| compound | theory | remark | per-path rate constant for hopping along the foot of the step at 250 °C [s⁻¹] | per-path rate constant for hopping along the foot of the step at 400 °C [s⁻¹] |
|---|---|---|---|---|
| isolated Cr adatom at the B-type step (triangular microfacet) on Hf(0001) | transition-state theory on PBEsol | the same calculation in r2SCAN+rVV10 missed its lab check on barriers; only a scale, as the barrier is under 3 kT | 1.4e+11 | 2.7e+11 |